compound & symmetry & case & theory & result \\
\hline
Ag$_{6}$BiSbS$_{4}$Se$_{4}$ & No. 1 & - & PBEsol & formation energy -0.05 eV atom⁻¹ \\
Hf$_{6}$CoGa$_{2}$ & No. 189 & at 16 GPa & LDA & mean atomic volume 16.4 Å³ per atom \\
CuIrAl10 & Pmmm & - & LDA & DOS near E$_{F}$ (about ±0.4 eV) 0.338 states/eV per atom \\
SrLa$_{2}$Zn$_{3}$Ag$_{3}$ & No. 189 & - & PET-OMat-S (machine-learned potential) & bulk modulus 45 GPa \\